Calculated properties

Calculations on Hf1 N2 O1 Zr1 in I4mm, No. 107 with DFT-HSE06 yield an alloy formation enthalpy from the I4/mmm parent compounds Zr₂N₂O and Hf₂N₂O of 1.352 meV per atom.